* ordered Hf0.5Ti2.5Ru2 [P4/mmm, tetragonal]: r2SCAN states at Fermi level with spin-orbit coupling 0.47 per eV per atom, cohesive energy with spin-orbit coupling 6.02 eV/atom
* Ca1 F6 Mn1 [Fm-3m, cubic]: r2SCAN+U formation energy -3.20 eV/atom
* Cd1 O6 Te2 Tl2 [C2/m, monoclinic]: r2SCAN+rVV10 shifted to the HSE06 gap refractive index at 589 nm (at 20° from c) 2.25, refractive index at 589 nm (at 40° from a) 2.40, refractive index at 589 nm (along b) 2.43
* BaNi2V2O8 [R-3]: HSE06 theoretical least direct gap 4.20 eV